Computed values

Cu3Pd3Pt (space group R-3), neutral V_Pd, 28-atom host supercell by r2SCAN meta-GGA => mean outward shift of the defect site's first shell of neighbours -0.042 Å, largest shift of a host atom 0.119 Å
ordered ZrW0.5Mo0.5C2 (space group P2/m), neutral Zr_Mo, 32-atom host supercell by r2SCAN meta-GGA => mean outward shift of the defect site's first shell of neighbours 0.043 Å, largest shift of a host atom 0.066 Å
Sc7P3 (space group P6_3mc), neutral V_P, 40-atom host supercell by r2SCAN meta-GGA => mean outward shift of the defect site's first shell of neighbours -0.030 Å, largest shift of a host atom 0.188 Å
ZnCe2BaS5 (space group I4/mcm), neutral Ba_Ce, 36-atom host supercell by DFT (PBEsol) => mean outward shift of the defect site's first shell of neighbours 0.131 Å, largest shift of a host atom 0.163 Å